Computed values

Calculations on Ni substituting for Al (site 1 of 3) in Al3B3P4As2 (Cm) (1 in 6) with PET-OMat-S (machine-learned potential) yield an energy of substitution of 0.34 eV.